compound; symmetry; method; formation energy [eV per atom]
MgV₃(BO₃)₂(CO₃)₂; P1̄; r2SCAN meta-GGA; -2.33
BaAg2SnSe4; I222; r2SCAN meta-GGA; -0.88